First-principles data

hybrid DFT (HSE06) predicts that interstitial Mo in zinc-blende CdS (F-43m) (with the pure elements as reservoirs) (remark: a lower state may be missing; a hybrid suits this metal reservoir poorly; not checked against measurements) has a formation energy with the Fermi level at midgap of 2.71 eV, a preferred defect charge q with the electron chemical potential at mid-gap of 3 e, a formation energy E_f of the defect with charge +4 for a Fermi level at the top of the valence band of -0.74 eV, a formation energy E_f of the defect with charge +3 for a Fermi level at the top of the valence band of -0.45 eV, a formation energy E_f of the defect with charge +2 for a Fermi level at the top of the valence band of 0.61 eV and a formation energy E_f of the defect with charge +1 for a Fermi level at the top of the valence band of 2.02 eV.
DFT (r2SCAN) gives wurtzite AlN with Be on 16.7% of the cation sites and Ti on 16.7% of the cation sites (stress-free, one quasi-random Al32Be8Ti8N48 cell) (remark: the same calculation in r2SCAN+rVV10 missed its lab check) a kt² of 12.8 %.